Calculated properties

The complex formed by substitutional Mo on the In site and substitutional Al on the In site in bixbyite indium oxide (ground-state configuration in each charge state) was studied in DD-r2SCAN (remark: the supercell may bias an open shell's anisotropy; not checked against measurements), where its minimum dE_f/dε over defect orientations for biaxial tensile strain in the (001) plane, q = +1, EF at the VBM equals 163 meV/%, its maximum dE_f/dε over defect orientations for biaxial tensile strain in the (001) plane, q = +1, EF at the VBM equals 186 meV/%, its strain derivative of the defect formation energy for uniaxial stress along [110] (tensile strain positive), charge state +1, EF at the VBM, minimum over defect orientations equals 43 meV/% and its max. dE_f/dε over orientations (uniaxial stress ∥ [110], tensile ε > 0, q = +1, EF = E_VBM) equals 83 meV/%.

Within r2SCAN on HSE06 geometries, the complex formed by substitutional Fe on the Ga site and substitutional Ca on the Ga site in β-gallium oxide [C2/m] (charge +1, spin 3/2, on the Ga site with 6 O at a mean 2.00 Å and the Ga site with 6 O at a mean 2.00 Å, about C1 symmetry, nucleus: O with 1 Fe at 1.91 Å, 2 Ga at 1.91 to 2.08 Å and 1 Ca at 2.35 Å, 1.91 Å from the atom with the most spin) (remark: the ground state is unsure) is found to have an e²qQ/h for ¹⁷O of -5.81 MHz and a N↑ − N↓ in the atom's Voronoi cell of 0.048 electrons.

the Si₃H₈* → SiH₃SiH₂* + SiH₃* step on Si-terminated tetragonal-phase MoSi₂(112) at a C₆H₆ pre-coverage of 1.8 nm⁻² (1.65 nm² surface supercell) was studied in rev-vdW-DF2 (remark: this method missed its lab check on clean surfaces' barriers; only an estimate, as no saddle converged), where its transition-state energy relative to the adsorbed reactant equals 0.88 eV and its Ea,app (from the gas-phase reactant) equals 0.19 eV.

gaseous IrCp(NCMe)⁺ (doublet, rearranged, cation of: (acetonitrile)(cyclopentadienyl)iridium) was studied in ωB97X-D3(BJ), where its shortest Ir–C distance equals 2.115 Å and its Ir–N distance equals 2.014 Å.